Simulation summary

binary-encounter-Bethe (BEB) theory on Hartree-Fock orbitals with an ωB97M-V threshold gives gaseous MnBr (name: manganese monobromide) (remark: not checked against measurements; Hartree-Fock's electronic state may differ from DFT's) a total electron-impact ionization cross section at 8 eV of 0.0362 Å², a total electron-impact ionization cross section at 10 eV of 0.415 Å², a total electron-impact ionization cross section at 12 eV of 1.24 Å², a total electron-impact ionization cross section at 15 eV of 2.84 Å², a total electron-impact ionization cross section at 20 eV of 4.79 Å² and a total electron-impact ionization cross section at 30 eV of 6.91 Å².

r2SCAN predicts that an In atom (bonded to 5 O; 3.96 Å from the defect) at an O vacancy holding one H (charge -1; as H on metal; the missing O was bonded to 1 Ga and 2 Zn; nearest metals Ga at 1.5 Å, Zn at 1.7 Å, Zn at 1.8 Å, Zn at 2.7 Å and Ga at 3.3 Å) in amorphous In-Ga-Zn-O (In:Ga:Zn = 1:3:6) (remark: not checked against measurements; a learned potential made the glass; metals trap two of the electrons, and in HSE06 such forms are almost never as stable as charge +1; without the cell's charged background, about 0.2 eV higher per unit of positive charge; with the core hole its sign may differ) has an initial-state In 1s binding-energy shift (relative to its element's mean in the defect-free film) of -0.06 eV and an initial-state In 1s binding-energy shift (relative to the same atom without the defect) of -0.01 eV.

r²SCAN+rVV10 gives Mo(NtBu)2(NMe2)2 adsorbed on bare Mo(110) (undissociated, 0.65 molecules/nm²) (remark: this method missed its lab check; at best metastable, as a reacted form is lower in r2SCAN+rVV10) an adsorption energy (negative if bound) of -5.30 eV.

LDA gives anatase-type TiO2 doped with 1 Ti-site Ba and 2 O-site F per 8 formula units (most stable of the configurations tested, unstressed P-42m structure, axes as in ideal anatase with a ≤ b, single-domain constant-strain values at 0 K) (remark: the same calculation in r2SCAN+rVV10 missed its lab check) a permittivity between fields of ±1 MV/cm (along b) of 40.4, a polarization induced by 1 MV/cm (along b) of 3.49 μC/cm² and an energy density stored at 1 MV/cm (along b) of 1.73 J/cm³.

rev-vdW-DF2 on r²SCAN+rVV10 geometries predicts that one Kr atom in OH-containing amorphous SiO2 (OH/Si molar ratio 1/6, cell composition Si36O75H6) (deepest energy well in a single cell, centered 3.26 Å from the closest atom of the undisturbed matrix, with a closest contact of 3.29 Å between Kr and O) (remark: not checked against measurements; the glass is a bond-switching model) has a solution energy (from the free gas, negative if bound) of -0.27 eV.

r²SCAN+rVV10 predicts that Si(nPr)Cl3 adsorbed on amorphous Si2N2O with 1.7 NH2, 3.4 OH and 3.4 NH per nm² (coverage 0.85 per nm², intact) (remark: one small patch, and a learned potential made the glass; the surface is metastable, as it has a lower form) has a shortest nonbonded distance from adsorbate Cl to surface H of 2.64 Å and a largest change in Si-Cl bond length on adsorption of 0.011 Å.

r2SCAN predicts that an extra Li atom in amorphous ZrSiO4 (charge +1, mean over cells) (remark: a learned potential made the glass) has a Bader charge of Li (at the transition state of migration) of 0.91 e, a net spin moment (at the transition state of migration) of 0 μB, a distance from Li to its nearest atom (at the transition state of migration) of 1.83 Å and a strain energy of the glass (at the transition state of migration) of 0.70 eV.

PBEsol on HSE06 geometries predicts that carbon at an interstitial site in AlN (charge +3, spin 1/2, about C3v symmetry, nucleus: Al with 3 N at 1.83 to 1.85 Å, 3.86 Å from the atom with the most spin, mean of 3 alike) (remark: this charge is never the stable one; a lower, rearranged state exists) has a quadrupole coupling eQVzz/h of ²⁷Al of 25.7 MHz and a net spin on the atom (in its Voronoi cell) of 0.009 electrons.